Computed values

Calculations on vanadium-gallium (space group P6_3/mmc) with SCAN yield a N(E) within ~0.2 eV of EF of 0.892 states/eV per atom, a spin polarisation near the Fermi level of -11.99 % and a highest spin moment of any atom of 0.560 Bohr magnetons.
Calculations on ordered Hf0.5Zr0.5C (space group R-3m) ((0001) in-plane biaxial strain of -2.4%) with GGA-PBE yield a N(E) within ~0.2 eV of EF of 0.141 states/eV per atom.